Calculated properties

1. m-HfO₂, complex of the O self-interstitial and Hf-site Ti, charge +1, spin 1/2, about C1 symmetry, nucleus: O with 3 Hf at 2.06 to 2.12 Å and 1 O at 2.22 Å, 2.22 Å from the atom with the most spin: r²SCAN on HSE06 geometries (remark: in a test radical the isotropic part was over 25% off the all-electron value) isotropic part of the ¹⁷O hyperfine tensor -34.9 MHz, ¹⁷O anisotropic hfi parameter (A∥ − a)/2 -29.4 MHz